DFT results

Task: estimate the CCSD(T)//ωB97X-D3(BJ) result for the gas-phase ion-pair formation e⁻ + SiH2F2 → SiHF2⁺ + H⁻ + e⁻ (remark: not checked against measurements).
Answer: E_th (thermochemical, 0 K) 11.74 eV

Q: What does r2SCAN+rVV10 give for one Mg atom on free-standing monolayer h-BN with a Stone-Wales defect (at the transition state for passing through) (remark: the atom heals the defect)?
A: The ΔE_def(sheet) is 1.46 eV.

Q: What does r2SCAN-D4//ωB97X-D3(BJ) give for the gas-phase dissociative electron attachment e⁻ + CuCp(PMe3) → CuCp⁻ + PMe3 (remark: not checked against measurements; a structure keeps a stray imaginary mode)?
A: The E_th (thermochemical, 0 K) is 1.58 eV.

Task: estimate the ωB97X-D3(BJ) result for gaseous CCl2Br2⁻ (doublet, anion of: dibromodichloromethane).
Answer: center–ligand internuclear distance R(C–Cl) 1.745 Å, center-to-ligand d_min(C–Br) 1.918 Å, max. central atom-ligand distance d(C-Br) 2.658 Å, bond angle ∠(Br–C–Br) 108 deg, narrowest Br–C–Cl angle 107 deg and largest Br–C–Cl bond angle 111 deg

Task: estimate the transition-state theory on optB88-vdW//r2SCAN+rVV10 result for the reaction N-H* + Ru(tmm)(CO)3 → N-Ru(CO)3(tmm·H)* (Ru(tmm)(CO)3 = tricarbonyl(trimethylenemethane)ruthenium) at a full inhibitor layer of CF3COOH (bound by CF3COOH + NH2* → C2O2F3* + NH3; 3.4 per nm²), less one molecule per cell, on amorphous Si3N4 surface with 4.3 NH2 nm⁻² and 4.3 NH nm⁻² (1.16 nm² slab cell, gas phase at 10 Pa) (remark: not checked against measurements; from a constrained structure, not a true saddle; its edge-sharing tetrahedra may be unusually reactive; one patch of a glass that a learned potential made; the product can fall back, so it assumes a further step that takes 1 s; the slab has a lower form; the true top may be higher; with estimated vibrations).
Answer: log10 of the net turnover frequency in s⁻¹ at 150 °C, neglecting competing reactions -11.2, log10 of the net turnover frequency in s⁻¹ at 250 °C, neglecting competing reactions -11.7 and log10 of the net turnover frequency in s⁻¹ at 350 °C, neglecting competing reactions -11.9

Task: estimate the rev-vdW-DF2 result for SiH2Cl adsorbed on Si-terminated tetragonal WSi2(112) (remark: this method missed its lab check).
Answer: formation energy relative to SiH4(g), HCl(g) and H2(g) -1.70 eV

Q: What does binary-encounter-Bethe (BEB) theory on Hartree-Fock orbitals with an ωB97M-V threshold give for gaseous Rh(NMe2)2 (name: bis(dimethylamido)rhodium) (remark: not checked against measurements; its ionization threshold is unsure; Hartree-Fock's electronic state may differ from DFT's)?
A: The ionization rate constant K_iz for Maxwellian electrons at T_e = 2 eV is 8.2e-16 m³/s, the ionization rate constant K_iz for Maxwellian electrons at T_e = 3 eV is 5.1e-15 m³/s, the ionization rate constant K_iz for Maxwellian electrons at T_e = 5 eV is 2.9e-14 m³/s and the ionization rate constant K_iz for Maxwellian electrons at T_e = 10 eV is 1.4e-13 m³/s.

Q: What does harmonic transition-state theory on rev-vdW-DF2 give for the reaction CNH* → CN* + H* on Al/Ir-terminated IrAl(110) (remark: this method missed its lab check on barriers)?
A: The log₁₀ of the forward rate constant k_f (s⁻¹) at 200 °C is 3.5, the log₁₀ of the forward rate constant k_f (s⁻¹) at 300 °C is 5.0, the log₁₀ of the forward rate constant k_f (s⁻¹) at 400 °C is 6.0 and the 300 °C reverse rate constant per site at unit coverages, log10(k/s⁻¹) is 4.9.

Q: What does PBEsol molecular dynamics give for one impact of a neutral 25 eV Ar atom on uncovered (-111) face of HfO2 in the monoclinic phase (incident along the normal, aimed at a point 0.1 Å from the highest Hf atom, on a line that passes 1.69 Å from O at the top and 0.10 Å from Hf 0.9 Å below the top, slab at 0 K) (remark: not checked against measurements; one trajectory, not a mean)?
A: The kinetic energy E_k of Ar after scattering from the surface is 11.28 eV and the percentage of initial kinetic energy retained by the reflected argon is 45.1 %.

Task: estimate the r2SCAN-D4//ωB97X-D3(BJ) result for the gas-phase dissociative ionization e⁻ + BMe(NH3) → B(NH3)⁺ + CH3 + 2 e⁻ (remark: not checked against measurements).
Answer: E_th (thermochemical, 0 K) 9.66 eV

Task: estimate the HSE06 on r2SCAN geometries result for a Ga atom (bonded to 4 O; 3.32 Å from the defect) at an O vacancy holding two H (charge 0; as two H on metals; the missing O was bonded to 3 In and 1 Zn; nearest metals In at 2.1 Å, In at 2.3 Å, Zn at 2.3 Å, In at 2.4 Å and Zn at 2.9 Å) in non-crystalline InGaZnO4 (remark: such values missed their lab check; a learned potential made the glass; includes a lasting rearrangement of the glass).
Answer: quadrupole interaction constant C_Q of the ⁷¹Ga nucleus 20.0 MHz

Task: estimate the r2SCAN+rVV10 result for the etch step *WF4 + *F → WF5(g) (the W is an adatom, and takes F from the terrace) on W(110) whose terrace holds 8.0 F atoms per nm² (periodic surface cell, 1.13 nm² in area).
Answer: W-F separation at the saddle point (bond formed in the reaction) 2.12 Å, r(W-F) at the TS, bond broken 3.37 Å and lower bound on the imaginary frequency of the transition state 84 cm^-1

Q: What does ωB97M-V with measured sublimation enthalpies and rev-vdW-DF2's formation energy of the solid give for the reaction MoF6(g) + 7 SiH2Cl2(g) → MoSi2(s) + 7/2 SiCl4(g) + 3/2 SiF4(g) + 7 H2(g) (remark: this method missed its lab check)?
A: The ΔH_rxn(298 K) is -10.41 eV.

Task: estimate the rev-vdW-DF2 result for Ru(chd)(CO)2 adsorbed on Ru/Si-terminated CsCl-type RuSi(110) (chd: 1,3-cyclohexadiene) (remark: this method missed its lab check).
Answer: formation energy relative to Ru(s), CH4(g), H2O(g) and H2(g) 8.00 eV

Task: estimate the r²SCAN result for the Ag-F pair (Ag on Cu's site and F on Cu's site) in Cu in Fm-3m, No. 225 (108-site supercell, 2.82 Å apart, on lattice sites 2.53 Å apart, sharing no host neighbours).
Answer: shortest F-Cu interatomic distance 2.23 Å and F off-site displacement 0.49 Å

Q: What does PBE0-D3(BJ) on r2SCAN+rVV10 geometries give for the reaction B-N + NH3 → B-NH2 + H-N of one molecule with one B-N bond in a-BN with sp² hybridization (one scissile bond of 1.51 Å chosen for a low-energy transition state and product, 3 N around the attacked B, 3 B around the leaving N at 105° and 135° to the scissile bond) (remark: barely checked against measurements; the glass is a bond-switching model; probably about 0.2 eV too low, to judge by coupled cluster on molecules; the highest of 2 saddles)?
A: The transition-state energy relative to the gas-phase molecule and pristine glass is -0.65 eV.